Simulation summary

Pb6CdSnS8 (space group P2/m), neutral V_S (next to 5 Pb and 1 Sn), 32-atom cell, chemical potentials of the pure elements; GGA-PBEsol; defect formation enthalpy ΔHf 2.11 eV
Ti5RhSb2 (space group I4/mcm), (101) surface, 6.9 Å film; r²SCAN; surface energy γ 1.66 J/m2
Cu2HfSSe2 (space group P-1); HSE; computed largest eigenvalue gap in the neighborhood of the Fermi level 1.542 eV; computed energy of the lowest unoccupied state relative to the highest occupied state 1.542 eV
YI3, neutral Y vacancy in a sheet, 32-atom cell; HISS (remark: doubtful); electron affinity 6.40 eV
BaAgBiS3 (space group P21/m); r²SCAN; cell parameter a 8.555 angstrom; b 4.174 angstrom; cell length c 9.200 angstrom
Au4InSi (space group P-1), (100) facet, 13.4 Å thick film; GGA-PBEsol (remark: doubtful: the cells may differ in a second way, such as a distortion that only some of them made, so their differences needn't come from the stated change); surface energy γ 0.67 J/m2
rutile lead dioxide, Sr_Pb, 1 out of 8; HSE (remark: doubtful: it includes the strain energy of another functional's geometry); substitution energy E_sub 0.35 eV
Mg5Si3 (space group I4/mcm), Pb_Si (5-fold site), 4.17% Pb-doped; N12; electronic density of states near the Fermi level (within about 0.4 eV) 0.348 states/eV per atom
ScTi2Ga4 (space group I4/mmm); r²SCAN; electronic density of states near the Fermi level (within about 0.2 eV) 0.700 states/eV per atom
LiTa3O8 (space group P21/c); GGA-PBEsol; θD^el 418.0 K
Pd2AsTe (space group P-6m2), (11-20) facet, 6.0 Å thick film; WC; computed band gap Eg 0.00 eV
Y5Ag2In (space group I4/mcm), Hg_In, 1 out of 4; SOGGA; electronic density of states near the Fermi level (within about 0.4 eV) 1.283 states/eV per atom
Hf4N5 (space group I4/m); DFT-LDA; electronic density of states near the Fermi level (within about 0.4 eV) 0.181 states/eV per atom
InGaSe3 (space group Cc), (010) surface, 11.9 Å film; HISS; electron affinity 4.29 eV
In6AlGaAs6P2 (space group I4/mmm); MS1 (remark: doubtful: it includes the strain energy of another functional's geometry); heat of formation -0.02 eV atom⁻¹
PdPt23Te12 (space group Cm); r2SCAN+SOC; electronic density of states near the Fermi level (within about 0.4 eV) 0.446 states/eV per atom